Computed values

* orthorhombic YAu3 (Pmmn, No. 59): r²SCAN volume 19.8 Å3/atom
* orthorhombic Mn2P3 (Pcca, No. 54): r²SCAN volume 13.1 Å3/atom
* orthorhombic ClF5 (Cmc21, No. 36): r²SCAN+rVV10 volume 13.3 Å3/atom
* tetragonal TlBi2O4Br (P4/mmm, No. 123): r²SCAN+rVV10 volume 17.2 Å3/atom